Simulation summary

ωB97X-D3(BJ) predicts that gaseous HfCl4(PH3)⁻ (doublet, anion of: tetrachloro(phosphine)hafnium) has a largest Cl-Hf-P angle of 156 degrees.